## palladium iodate (Pd(IO3)2) (No. 61)
r2SCAN+rVV10 results
shear modulus G: 22 GPa
Young's modulus of elasticity: 55 GPa

## SrPm4S5 (No. 166)
r²SCAN results
shear modulus G: 42 GPa
Young's modulus of elasticity: 109 GPa

## Y3Te2 (No. 12)
r2SCAN+rVV10 results
shear modulus G: 25 GPa
Young's modulus of elasticity: 66 GPa

## magnesium germanium arsenide (MgGeAs2) (No. 122)
r2SCAN+rVV10 results
shear modulus G: 29 GPa
Young's modulus of elasticity: 75 GPa

## Na2Cu(C3H2O3N3)4·6H2O (No. 2)
r2SCAN+rVV10 results
shear modulus G: 13 GPa
Young's modulus of elasticity: 32 GPa

## Ta2B (I4/mcm)
r²SCAN results
shear modulus G: 194 GPa
Young's modulus of elasticity: 466 GPa

## Zn2AsN3 (No. 36)
r²SCAN results
shear modulus G: 88 GPa
Young's modulus of elasticity: 226 GPa

## Ti3FeAs2 (P-4m2)
r²SCAN results
shear modulus G: 61 GPa
Young's modulus of elasticity: 160 GPa

## LiHfAl6 (No. 225)
r²SCAN results
shear modulus G: 62 GPa
Young's modulus of elasticity: 153 GPa

## Y4Ni3Ir (No. 25)
r²SCAN results
shear modulus G: 28 GPa
Young's modulus of elasticity: 76 GPa

## PbTi2O6 (No. 60)
r2SCAN+rVV10 results
shear modulus G: 77 GPa
Young's modulus of elasticity: 203 GPa

## ordered Sr0.5Ca0.5Cd2 (No. 44)
r²SCAN results
shear modulus G: 17 GPa
Young's modulus of elasticity: 43 GPa

## LiSrPd2As2 (No. 164)
r²SCAN results
shear modulus G: 33 GPa
Young's modulus of elasticity: 87 GPa

## CrTiBr6 (No. 163)
r2SCAN+U+rVV10 results
shear modulus G: 10 GPa
Young's modulus of elasticity: 26 GPa

## half-Heusler MnAuSn
r²SCAN results
shear modulus G: 29 GPa
Young's modulus of elasticity: 78 GPa

## Sr5Fe5O14 (Pmmm)
r²SCAN results
shear modulus G: 87 GPa
Young's modulus of elasticity: 218 GPa

## Sm2RhGe3 (No. 194)
r²SCAN results
shear modulus G: 62 GPa
Young's modulus of elasticity: 154 GPa

## Fe3Ni3Pt2 (No. 69)
r²SCAN results
shear modulus G: 97 GPa
Young's modulus of elasticity: 252 GPa

## TiNb5C6 (No. 12)
r²SCAN results
shear modulus G: 214 GPa
Young's modulus of elasticity: 519 GPa

## Pd5PbSe2 (I4/mmm)
r2SCAN+rVV10 results
shear modulus G: 29 GPa
Young's modulus of elasticity: 75 GPa

## normal spinel magnesium orthostannate
r2SCAN+U results
shear modulus G: 73 GPa
Young's modulus of elasticity: 190 GPa

## MgZnGe (Pnma)
r2SCAN+rVV10 results
shear modulus G: 30 GPa
Young's modulus of elasticity: 79 GPa

## LaGaSe2 (No. 63)
r²SCAN results
shear modulus G: 27 GPa
Young's modulus of elasticity: 71 GPa

## TiCr3Ge2C2 (No. 156)
PBEsol results
shear modulus G: 101 GPa
Young's modulus of elasticity: 261 GPa

## ordered Hf0.5Zr1.5N (No. 164)
PBEsol results
shear modulus G: 49 GPa
Young's modulus of elasticity: 132 GPa

## Y2FeAl8 (P4/mmm)
r²SCAN results
shear modulus G: 74 GPa
Young's modulus of elasticity: 172 GPa

## HfZnAl (No. 74)
PBEsol results
shear modulus G: 91 GPa
Young's modulus of elasticity: 219 GPa

## Nb5Ru (Cmmm)
r²SCAN results
shear modulus G: 61 GPa
Young's modulus of elasticity: 166 GPa

## Zn17RhW18N36 (No. 12)
r²SCAN results
shear modulus G: 112 GPa
Young's modulus of elasticity: 297 GPa

## MgNiIn (Fddd)
PBEsol results
shear modulus G: 39 GPa
Young's modulus of elasticity: 101 GPa

## Pd4AuIn (No. 123)
r2SCAN+rVV10 results
shear modulus G: 40 GPa
Young's modulus of elasticity: 111 GPa

## Cu2GaSe2S (No. 9)
r²SCAN results
shear modulus G: 27 GPa
Young's modulus of elasticity: 72 GPa